Task: estimate the CCSD(T)//ωB97X-D3(BJ) result for the gas-phase reaction e + Sb(CF3)2 → CF3⁺ + Sb(CF3) + 2e (remark: not checked against measurements).
Answer: thermochemical threshold energy at 0 K 11.15 eV

Q: What does CCSD(T)//ωB97X-D3(BJ) give for the gas-phase ion-pair formation e⁻ + YCl2(OiPr) → YCl(OiPr)⁺ + Cl⁻ + e⁻ (remark: not checked against measurements)?
A: The thermochemical threshold energy at 0 K is 7.71 eV.

Q: What does CCSD(T)//ωB97X-D3(BJ) give for the gas-phase dissociative ionization e⁻ + SiCl3(NEt2) → SiCl2(NEt2)⁺ + Cl + 2 e⁻ (remark: not checked against measurements)?
A: The thermochemical threshold energy at 0 K is 11.22 eV.

Q: What does B2GP-PLYP-D3(BJ)//ωB97X-D3(BJ) give for the gas-phase dissociative ionization e⁻ + S(NHMe)(NEtMe) → S(NEtMe)⁺ + NHMe + 2 e⁻ (remark: not checked against measurements)?
A: The thermochemical threshold energy at 0 K is 9.71 eV.